Experiment gives CdSe (P63mc) a band gap of 1.74 eV (hexagonal). TPSSh gives wurtzite CdSe (space group P63mc) a calculated smallest direct gap of 1.403 eV.

PBEsol gives AgCd2GaS4 (space group Pmn21) a formation energy of -0.59 eV per atom.

PET-OMat-S (machine-learned potential) gives YTaGe (space group P4/nmm, No. 129) a shear modulus (Hill average) of 31.24 GPa, a Young's modulus (Hill average) of 84.69 GPa, an elastic constant C11 of 121.9 GPa, an elastic constant C12 of 117.6 GPa, an elastic constant C13 of 58.10 GPa and an elastic constant C33 of 168.7 GPa.

PBEsol gives BaCaZnIn (space group F4̄3m, No. 216) a bulk modulus of 31 GPa.

PBEsol gives MgTlBiCl6 (space group P312) (-1.2% biaxial strain in the (11-20) plane) an energy relative to the unstrained cell of 0.547 meV/atom and a mean in-plane stress, positive in tension of -0.241 GPa.

PBEsol gives NbW3 (space group P4/mmm) a volume of 16.0 Å³ per atom.

r2SCAN predicts that SrCa₂LiN (space group P4/mmm, No. 123) has a resistivity times mean free path, ρλ (along c) of 15.86 10⁻¹⁶ Ω m².

r2SCAN predicts that Al4N2AsSb (space group Pmm2) has a density of 4.195 g/cm³, a mean distance to the nearest neighbour of 2.089 Å, a lattice constant a of 3.339 Å, a lattice constant b of 7.325 Å, a lattice constant c of 5.382 Å and a mean distance from the Al site to its 2 nearest neighbours of 1.966 Å.

HSE06 predicts that YPd₄Ag (space group F4̄3m, No. 216) has a lowest optical phonon at the zone centre (negative if imaginary) of 47.80 cm⁻¹.

MACE-MPA-0 (machine-learned potential) predicts that NiAl₅ (space group C2/m, No. 12) has a volume of 14.8 Å³ per atom.

PBEsol predicts that BaLaRh2Ge2 (space group P4mm) (remark: without LO-TO splitting) has a highest zone-center phonon frequency of 235 cm⁻¹.

PBEsol predicts that Al₂Cu (space group Pmmm, No. 47) has a density of states within about 0.2 eV of the Fermi level of 0.305 states/eV per atom.

MACE-MPA-0 (machine-learned potential) predicts that Ag₂AsGaO₄ (space group P3̄m1, No. 164) has an elastic constant C44 of 24.05 GPa and a Poisson's ratio (Hill average) of 0.345.

LDA predicts that Sr3Al2As3P (space group C2) has a calculated band gap of 1.14 eV.

r2SCAN predicts that YGe2NbO8 (space group I-4m2) has a volume of 11.9 Å³ per atom.

rev-vdW-DF2 gives Zr₃N (space group P6₃22, No. 182) a formation energy of -1.04 eV per atom.

RPA@r²SCAN predicts that CrWSi₄ (space group F222, No. 22) (remark: doubtful: the cell and its end members may not have kept one structure) has an energy of mixing from CrSi2 and WSi2 in the Fddd structure of 15.75 meV/atom.

r2SCAN predicts that PtIr₂ (space group P3̄m1, No. 164) (remark: doubtful) has a resistivity from phonons at 300 K (in the basal plane) of 7.493 μΩ cm.

TASK predicts that SnSiS₄ (space group I4̄, No. 82) has a calculated smallest direct gap of 3.173 eV.

HSE06 gives Zr₂AuC (space group R3̄m, No. 166) a formation energy of -0.76 eV per atom.

PET-MAD-S 1.6 (machine-learned potential) predicts that Ga₃PAsSb (space group P3m1, No. 156) has a formation energy of -0.35 eV per atom.

DD-r²SCANH gives vacancy-ordered double perovskite Cs2HfBr6 (space group Fm-3m) a calculated smallest direct gap of 5.929 eV.

r²SCAN+rVV10 predicts that copper metasilicate (space group Pmma, No. 51) (+3% uniaxial deformation along [010]) (remark: not the ground state) has a net magnetic moment of 0.20 μB per atom.

r2SCAN gives Ag2Zn2TeO6 (space group C2/m) (remark: doubtful) a mean electronic relative permittivity of 4.065 and a long-wavelength refractive index (mean over directions) of 2.016.

PET-OMat-S (machine-learned potential) gives W₃Te₄ (space group P6₃/m, No. 176) (+3% uniaxial deformation along [11̄00]) a lowest optical phonon at the zone centre (negative if imaginary) of 42.13 cm⁻¹.

PBEsol gives ZrTi₂Pt₃Si₃ (space group P3m1, No. 156) (-2% (0001) biaxial strain) (remark: without LO-TO splitting) a highest zone-center phonon frequency of 330 cm⁻¹.

In the lab, unstrained MgSe (zinc blende, F-43m) shows a band gap of 4.05 eV (300 K). HSE12 predicts that NiAs-type magnesium selenide (+2% (0001) biaxial strain) has a calculated smallest direct gap of 3.374 eV.

HISS gives Ca₂Ir₃Si (space group R3̄m, No. 166) a calculated band gap of 0.00 eV.

MACE-MPA-0 (machine-learned potential) predicts that Cu₂GaAlSe₄ (space group I4̄2m, No. 121) has a shear modulus (Hill average) of 25.28 GPa, a Young's modulus (Hill average) of 66.68 GPa, an elastic constant C11 of 80.25 GPa, an elastic constant C12 of 51.28 GPa, an elastic constant C13 of 50.83 GPa and an elastic constant C33 of 86.18 GPa.

LDA predicts that Ga₃AlNAs₃ (space group Pmm2, No. 25) has a volume of 18.6 Å³ per atom.

PET-OMat-S (machine-learned potential) gives Mn₄BC (space group I422, No. 97) a volume of 8.7 Å³ per atom.

LMBJ predicts that MgCd₃Zn₂Se₆ (space group P3m1, No. 156) has a calculated band gap of 2.23 eV.